Formula & Case & Functional & Remark & Result \\
\hline
gaseous MnOF & name: fluorooxomanganese & PBE0-D3(BJ)//ωB97X-D3(BJ) & not checked against measurements & vertical ionisation energy (VIE) 10.55 eV; adiabatic ionisation potential (AIP) 10.33 eV; vertical electron affinity (VEA) 2.11 eV; adiabatic electron affinity EA_ad 2.24 eV; vertical photodetachment energy of the anion 2.41 eV \\
adsorbate-free Ir(111) & Si atom (bonded to 2 F, and to 2 Ir of the surface) of intact adsorbed SiF2, adsorption density 0.98 nm⁻² & r2SCAN ΔSCF on r2SCAN+rVV10 geometries & not checked against measurements & work-function-corrected Si 2p3/2 binding energy shift vs. Si with 2 bonded F neighbours in SiF$_2$ vapour (Φ of the adsorbate-free surface added) -4.04 eV; silicon 2p3/2 chemical shift (initial-state part, relative to silicon bonded to 2 F in SiF$_2$ vapour, after adding the work function of the surface without adsorbates) 0.23 eV; screening contribution to the Si 2p3/2 binding energy shift with respect to Si bound to 2 F in gaseous SiF$_2$, with the work function of the adsorbate-free surface added -4.27 eV \\
dried non-crystalline SiO$_2$ featuring exposed, strained Si sites and free OH groups at an areal density of 1.4 nm⁻² & reaction O-H* + HfCl4 → O-HfCl3* + HCl at a full inhibitor layer of aniline (bound by aniline → C6H6N* + H*; 1.4 per nm²), 1.45 nm² surface unit cell, gas-phase pressure of 10 Pa & transition-state theory on optB88-vdW//r2SCAN+rVV10 & not checked against measurements; one patch of a glass that a learned potential made; the slab has a lower form; with estimated vibrations & log10 of the net turnover frequency in s⁻¹ at 150 °C, neglecting competing reactions 4.2; log10 of the net turnover frequency in s⁻¹ at 250 °C, neglecting competing reactions 4.1; log10 of the net turnover frequency in s⁻¹ at 350 °C, neglecting competing reactions 3.8 \\
gas-phase dissociation CH2Ph⁺ → C7H6⁺ (SMILES [CH]c1ccccc1) + H & parent molecule: benzyl radical & ωB97M-V//ωB97X-D3(BJ) & not checked against measurements & energy change on dissociation at 0 K 4.93 eV \\